First-principles data

Task: estimate the r²SCAN+rVV10 result for the tetragonal polymorph of ZrO2 (P42/nmc) with 3.12% of its cation sites taken by Sc and 3.12% by V (0 GPa, Zr30ScVO64 quasirandom supercell, single configuration) (remark: not checked against measurements).
Answer: ⟨ε∞⟩ 5.14

Q: What does transition-state theory on rev-vdW-DF2//r²SCAN+rVV10 give for tetrakis(dimethylamido)hafnium adsorbed on a full inhibitor layer of butylphosphonic acid (bound by BuPO3H2 → PC4H10O3* + ½ H2; 5.7 per nm²) on clean (0001) facet of Ru (1.57 nm² of surface per supercell) (remark: not checked against measurements; the reference layer relaxed to a lower form; with estimated vibrations)?
A: The lg(k_des/s⁻¹), molecular desorption, T = 150 °C is 12.5.

Q: What does ωB97M-V//ωB97X-D3(BJ) give for gaseous La(OMe)2 (name: dimethoxolanthanum)?
A: The cation relaxation energy (E_relaxed − E_neutral geometry) is -0.18 eV and the anion relaxation energy (E_relaxed − E_neutral geometry) is 0.02 eV.

Task: estimate the LAK on r²SCAN geometries result for an In atom (with a share of the trapped electrons; neighbours O at 2.08, 2.24 and 2.26 Å; nearest metal In at 2.93 Å; 1.35 Å from the defect) at an O vacancy (charge 0; the missing O was bonded to 3 In; nearest metals In at 1.3 Å, In at 2.2 Å, In at 3.0 Å, Zn at 3.3 Å and In at 3.3 Å) in amorphous In-Ga-Zn oxide (In:Ga:Zn = 5:1:6) (remark: such values missed their lab check, which had only other elements; a learned potential made the glass; includes a lasting rearrangement of the glass; the sign means little, as η is near 1).
Answer: ¹¹⁵In nuclear quadrupole coupling constant (C_Q) 320 MHz and η (EFG) 0.97

Task: estimate the ωB97M-V/SMD//B3LYP-D4 result for the intermediate in the aqueous oxidation of the Si-Si bond of SiH2(OH)-Si(OH)3 (a cluster model of silicon) by HO2⁻ (3 further explicit waters, etchant at 1 mol/L, multistep oxidation; at this point: adduct).
Answer: Si–Si(leaving group) Wiberg bond index 0.85, central Si atomic charge (IAO) 0.73 e and leaving-silicon IAO charge 1.47 e

Q: What does r²SCAN+rVV10 give for AlMe3 adsorbed on dried amorphous SiO2, with strained, exposed Si and 1.4 free OH per nm² (coverage 0.69 × 10¹⁴ cm⁻², molecular state) (remark: this method missed its lab check; partly dissociated, with a bond stretched by over 18%; one small patch, and a learned potential made the glass; counts from the monomer, though the vapour can be largely dimers; the surface is metastable, as it has a lower form; at best metastable, as a reacted form is lower in r2SCAN+rVV10)?
A: The ΔE_ads (negative means binding) is -1.53 eV.

Q: What does DD-PBE0 on HSE06 geometries give for a complex of an Al-on-Si substitution and a vacant C site (AlSi–VC) in 4H-SiC (P63mc) (4H polytype, charge 0, spin 1/2, on the hexagonal site of C and the quasi-cubic site of Si, about Cs symmetry, nucleus: Al with 3 C at 1.96 to 1.97 Å, part of the defect, 3.11 Å from the atom with the most spin) (remark: the isotropic part lacks core polarization)?
A: The ²⁷Al Fermi contact coupling A_iso is -12.4 MHz and the axial hyperfine coupling constant b of ²⁷Al with A∥ = a + 2b is -1.07 MHz.

Task: estimate the r2SCAN meta-GGA result for Ga-Nb co-doped m-ZrO2 (P21/c), 3.12 cat% Ga and 3.12 cat% Nb (0 GPa, Zr30GaNbO64 quasirandom supercell, single configuration) (remark: not checked against measurements).
Answer: shortest axis of the pseudocubic unit cell 5.141 Å, pseudocubic lattice parameter bpc, with apc ≤ bpc ≤ cpc 5.199 Å and max(apc, bpc, cpc) 5.335 Å

Task: estimate the LAK on r²SCAN geometries result for an O atom (neighbours Ga at 1.92 Å (which has 3 O), Ga at 2.02 Å (5 O), In at 2.19 Å (6 O), In at 2.22 Å (6 O); 2.96 Å from the defect) at an O vacancy (charge +1; the missing O was bonded to 1 In, 1 Ga and 1 Zn; nearest metals Ga at 1.7 Å, Zn at 1.9 Å, In at 2.1 Å, In at 3.2 Å and Ga at 3.3 Å) in amorphous oxide with a metal composition of In:Ga:Zn = 4:2:3 (remark: a learned potential made the glass; this form is never the stable one in HSE06).
Answer: s-channel spin population in the atom's projector augmented-wave sphere 0.004 electrons and p-orbital spin population in the atom's PAW sphere 0.036 electrons

Q: What does r²SCAN with a full core hole give for an O atom (neighbours Ga at 1.86 Å (which has 4 O), Zn at 1.93 Å (4 O), In at 2.11 Å (5 O)) in a-InGaZnO4 (quenched sample no. 8, free of defects, convolved with a 1 eV broadening function, energies calibrated on the observed peak of ZnO) (remark: not checked against measurements; a learned potential made the glass)?
A: The peak absorption cross section at the oxygen K edge (1st peak out of 3) is 0.80 Mb, the oxygen K-edge photoabsorption cross section at peak 2 of 3 is 0.88 Mb and the O K-edge XAS peak height (absolute cross section, 3rd of 3 peaks) is 0.55 Mb.

Q: What does rev-vdW-DF2 give for the surface step MoCl4* + SiCl3* → MoCl3* + SiCl4* on the silicon-terminated (112) face of tetragonal MoSi2 (remark: this method puts whole depositions too far uphill)?
A: The reaction energy with each species adsorbed separately is -0.67 eV.

Q: What does HISS give for a vacant Si site near the interface between a SiO2 overlayer and Si0.75Ge0.25(001) constrained to the in-plane lattice of Si (d_int = 8.9 Å in Si0.75Ge0.25 (interface #2), 1NN shell: 1 Ge, 3 Si) (remark: one site in one model; shallow levels aren't counted; a nearby site is lower; a lower state of another sort isn't counted)?
A: The equilibrium trap charge state with the Fermi level at Ev of Si0.75Ge0.25 is 1 e and the thermodynamically stable charge state at EF = E_CBM in Si0.75Ge0.25 is -2 e.

Task: estimate the LAK on r²SCAN geometries result for Bi-doped 3C-SiC (F-43m) with 3.12% of the C sites substituted (1.5×10²¹ cm⁻³) (neutral dopants arranged periodically, fixed undoped r2SCAN cell, without spin-orbit interaction) (remark: not checked against measurements).
Answer: free-electron density normalized to the dopant density (n/N_dop) 1

Q: What does rev-vdW-DF2 give for H2 adsorbed on Mo(321) with an H precoverage of 13.5 nm⁻² (slab area 1.11 × 10⁻¹⁴ cm² per cell)?
A: The net QTAIM charge on the adsorbate is -0.08 e, the work function shift upon adsorption is -0.23 eV and the upper end of the adsorbate's harmonic vibrational spectrum is 3001 cm-1.

Task: estimate the scalar-relativistic PBE0 result for an isolated pair of neutral Rb and Sn atoms (lowest electronic state found, relative to the separate atoms) (remark: not checked against measurements).
Answer: interatomic potential energy U(r) at r = 1.3 Å 71.24 eV, interatomic potential energy U(r) at r = 1.4 Å 49.71 eV, interatomic potential energy U(r) at r = 1.5 Å 34.82 eV, interatomic potential energy U(r) at r = 1.6 Å 24.46 eV, interatomic potential energy U(r) at r = 1.8 Å 12.18 eV and interatomic potential energy U(r) at r = 2 Å 6.092 eV

Q: What does HISS give for interstitial Ag in β-Si3N4 (P63/m) (net spin 1 μB at charge -2 and 0 μB at charge -3) (remark: one charge is never the lowest (negative U); this method missed its lab check)?
A: The (3-/2-) level relative to the valence band maximum is 5.89 eV and the (3-/2-) level's depth below the conduction band minimum is 0.73 eV.

Task: estimate the r²SCAN + SOC + Boltzmann transport with a constant mean free path result for YCu2Si2 (I4/mmm) (r2SCAN-optimized geometry) (remark: not checked against measurements).
Answer: relative resistivity change in a transverse magnetic field (orbital effect, averaged over three axes, B times mean free path of 100 T nm) 0.73 %, relative resistivity change in a transverse magnetic field (orbital effect, averaged over three axes, B times mean free path of 1000 T nm) 23 %, ordinary (orbital) longitudinal magnetoresistance averaged over three axes at a field–mean-free-path product of 100 T nm 0.58 % and ordinary (orbital) longitudinal magnetoresistance averaged over three axes at a field–mean-free-path product of 1000 T nm 20 %

Q: What does r2SCAN meta-GGA give for the V_Al–F complex in AuAl2 (Fm-3m) (F adjacent to 1 Al, relative to the vacancy-free host and F2 gas, pure Al as reservoir for the removed Al) (remark: not checked against measurements)?
A: The heat of solution without zero-point correction is -0.89 eV.

Q: What does r²SCAN+rVV10 give for one In atom on free-standing monolayer 1T-PtS2 with one S vacancy in the upper face (at the transition state for passing through)?
A: The out-of-plane position relative to the sheet center plane is 1.01 Å, the In Bader charge is 0.97 e, the Hirshfeld atomic spin moment, In is 0.04 Bohr magnetons, the net magnetic moment (spin) is 1 Bohr magnetons, the nearest-neighbour In–Pt distance is 2.52 Å and the E_def(sheet) is 3.89 eV.

Q: What does transition-state theory on optB88-vdW//r²SCAN+rVV10 (no better than guessing on published processes) give for the initial uptake of bis(ethylcyclopentadienyl)ruthenium after the inhibitor butanethiol (100 Pa; a full layer wherever it stays) on clean Cu(111) vs. methylated amorphous SiO2 as a proxy for SiOCH, with Si-CH3 and OH densities of 2.8 and 1.4 nm⁻² (p_precursor = 10 Pa) (remark: r2SCAN+rVV10 missed its lab check on sticking probabilities; first steps on ideal surfaces, not a film's selectivity; one patch of a glass that a learned potential made; the slab may have a lower form; this approach missed its lab check on selectivity; uptake on Cu(111) is rough; uptake on SiOCH may be too high)?
A: The orders of magnitude by which uptake on Cu(111) is faster than on SiOCH at 250 °C is -13.4.

Task: estimate the DFT (PBEsol) result for the band of the O-H stretch of OH bonded to two Hf (one mode per cell) at the reacting site after the step O-H* + HfCl4 → O-HfCl3* + HCl on hydroxylated (-111) face of monoclinic-phase HfO2 with singly coordinated OH at 2.3 nm⁻² and bridging OH at 2.3 nm⁻² (computational cell 1.3 nm² in area) (remark: not checked against measurements; the product may have lower forms).
Answer: infrared intensity per cell for polarization perpendicular to the surface 0.3 km/mol

Q: What does rev-vdW-DF2 give for GaEt3 adsorbed on TiN(111), with a full layer of O in the places of the next N, and H on one O in three (coverage 1.08 × 10¹⁴ cm⁻², molecular state) (remark: an idealized termination)?
A: The min. d(Ga–O), adsorbate Ga to surface O is 2.23 Å.

Task: estimate the B2GP-PLYP-D3(BJ)//ωB97X-D3(BJ) result for the gas-phase ion-pair formation e⁻ + Sb(NMe2)2 → Sb(NMe2)⁺ + NMe2⁻ + e⁻ (remark: not checked against measurements; spin-contaminated).
Answer: thermochemical threshold Eth(0 K) 8.48 eV

Task: estimate the r²SCAN+rVV10 result for the reaction O-H* + HfCpCl3 → O-HfCl3* + CpH (HfCpCl3 = trichloro(cyclopentadienyl)hafnium) on amorphous TiO2 with 4.1×10¹⁴ OH/cm² (1.46 nm² of surface per supercell) (remark: one patch of a glass that a learned potential made).
Answer: Bader atomic charge of the H atom taking part in the reaction, at the transition state 0.41 e and Bader atomic charge of the Hf atom taking part in the reaction, at the transition state 2.52 e

Q: What does B2GP-PLYP-D3(BJ)//ωB97X-D3(BJ) give for the gas-phase ion-pair formation e⁻ + AlMe2(SiCl3) → AlMe(SiCl3)⁺ + CH3⁻ + e⁻ (remark: not checked against measurements)?
A: The thermochemical threshold Eth(0 K) is 10.04 eV.

Q: What does r²SCAN ΔSCF give for O on F's site in CaF2 (Fm-3m) (charge -1, atom: F with 4 Ca at 2.29 to 2.39 Å and 1 O at 2.83 Å, 2.8 Å from the defect) (remark: such values missed their lab check, which had only other elements)?
A: The F 1s core-level shift relative to the perfect crystal is -0.74 eV, the initial-state F 1s binding-energy shift with respect to the pristine crystal is -0.71 eV and the final-state contribution to the F 1s core-level shift relative to the perfect crystal is -0.03 eV.

Task: estimate the r²SCAN-D4//PBE0-D3(BJ) result for the gas-phase reaction SbCl3(py) → SbCl3 + pyridine (py: pyridine) (remark: not checked against measurements).
Answer: bond-breaking enthalpy at 298 K 48.8 kJ/mol

Task: estimate the PBEsol ΔSCF on r²SCAN geometries result for substitutional Cu (CuGe) in diamond-cubic Ge (Fd-3m) (at the measured lattice, charge -3, atom: Ge with 1 Cu at 2.28 Å and 3 Ge at 2.45 to 2.46 Å, 2.3 Å from the defect) (remark: such values missed their lab check; one k-point can split like atoms by about 0.3 eV; less sure, as charge may have moved towards the hole).
Answer: Ge 2p core-level shift relative to the perfect crystal -1.15 eV

Q: What does scalar-relativistic r²SCAN give for an isolated pair of neutral Ru and Au atoms (lowest electronic state found, spin-unrestricted)?
A: The twice the total spin projection (2S_z) at 1 Å is 3, the twice the total spin projection (2S_z) at 1.1 Å is 3, the twice the total spin projection (2S_z) at 1.2 Å is 3, the twice the total spin projection (2S_z) at 1.3 Å is 3, the twice the total spin projection (2S_z) at 1.4 Å is 3 and the twice the total spin projection (2S_z) at 1.5 Å is 3.

Q: What does CCSD(T)//ωB97X-D3(BJ) give for the reaction ZnFI(g) + e⁻ → ZnI⁺(g) + F(g) + 2e⁻ (remark: not checked against measurements)?
A: The thermochemical threshold Eth(0 K) is 13.45 eV.

Task: estimate the ωB97M-V//r²SCAN+rVV10 result for BF3 on H-terminated Si0.5Ge0.5(100)-(2×1), with one H per dimer atom (coverage 0.82 × 10¹⁴ cm⁻², molecular state) (remark: not checked against measurements; one random arrangement of the alloy).
Answer: ΔE_ads (negative means binding) -0.23 eV

Q: What does r2SCAN meta-GGA give for an In atom (bonded to 5 O; 2.71 Å from the defect) at an O vacancy holding one H (charge +1; as H on metal; the missing O was bonded to 2 In and 1 Zn; nearest metals Zn at 1.8 Å, In at 2.1 Å, Zn at 2.7 Å, In at 2.7 Å and Zn at 2.9 Å) in amorphous ternary oxide containing indium and zinc in a mole ratio of 1 to 3 (remark: such values missed their lab check, which had only other elements; a learned potential made the glass; includes a lasting rearrangement of the glass)?
A: The ¹¹⁵In nuclear quadrupole coupling constant (C_Q) is 213 MHz and the η (EFG) is 0.41.